Simulation summary

r2SCAN gives AlTi₂V₂N₃ (aluminum titanium vanadium nitride) (P6₃/mmc) an enthalpy of formation of -1.43 eV per atom. r2SCAN+U gives V_{Mn} (q = 0) in Li₂Mn₃F₈ (lithium manganese fluoride) (P4₃32) a vacancy-induced change in total magnetic moment of -7 μ_B. PBEsol gives intermetallic Ti₃Zn₂Ga (Cmmm) a modulus of rigidity of 54 GPa and an elastic modulus (E) of 142 GPa. r2SCAN predicts that intermetallic CaPdIn (Pnma) has a bulk modulus of 68 GPa. r2SCAN+rVV10 predicts that monoclinic GaTe (C2/m) has a calculated Eg^dir of 1.30 eV. As measured, it has a band gap of 1.69 eV (298 K). r2SCAN+rVV10 predicts that the (100) face of Cs₂WO₄ (caesium tungstate) (C2/m) has a surface energy of 0.27 J/m^2. r2SCAN gives CdZnSeS (I2₁2₁2₁) an enthalpy of formation of -0.84 eV per atom. r2SCAN gives ZnSiSbP (I212121) an electronic dielectric permittivity εel (r2SCAN meta-GGA) of 12.08.